Task: estimate the LAK result for tetragonal In2ScAg2Pd [I4/mmm, No. 139] (remark: doubtful: it includes the strain energy of another functional's geometry).
Answer: formation energy referenced to the P4/mmm phases of In2ScPd3 and In2ScAg3 -16.34 meV/atom

Q: What does vdW-DF-cx give for tetragonal In2ScAgPd2 [I4mm, No. 107] (remark: doubtful: it includes the strain energy of another functional's geometry)?
A: The formation energy referenced to the P4/mmm phases of In2ScPd3 and In2ScAg3 is -9.554 meV/atom.